VSi2 (P6222), 0.2 at.% excess Si by RPBE + transition-state theory with r²SCAN vibrations (remark: the same calculation in r2SCAN missed its lab check on diffusion in compounds; leaves out a mechanism that could be faster; a lower path may exist) → Ea(V, ⊥ c, 300 °C) for net transport, non-tracer 4.30 eV, log10 D of V (D in cm²/s, net transport, not tracer) at 100 °C, perpendicular to the c axis -61.4, log10 D of V (D in cm²/s, net transport, not tracer) at 300 °C, perpendicular to the c axis -41.4, log10 D of V (D in cm²/s, net transport, not tracer) at 400 °C, perpendicular to the c axis -35.7
vanadium trialuminide (Al3V) (I4/mmm), tI8 (D0_22) structure, exact stoichiometry by r²SCAN + transition-state theory with r²SCAN vibrations (remark: this method missed its lab check on diffusion in compounds; uses lower magnetic states in which it wasn't relaxed; a lower path may exist) → Arrhenius activation energy of the c-axis mass-transport diffusion coefficient of V (not the tracer coefficient) at 300 °C 4.44 eV, log₁₀ of the c-axis V diffusivity for net mass transport (not the tracer diffusivity) in cm²/s at 100 °C -59.4, log₁₀ of the c-axis V diffusivity for net mass transport (not the tracer diffusivity) in cm²/s at 300 °C -38.5, log₁₀ of the c-axis V diffusivity for net mass transport (not the tracer diffusivity) in cm²/s at 400 °C -32.7, Arrhenius pre-exponential term for net V transport diffusivity along [001], not tracer diffusivity 3 cm²/s, activation volume ΔV* of the net-transport diffusion coefficient of V along c (not the tracer coefficient) 1.75 atomic volumes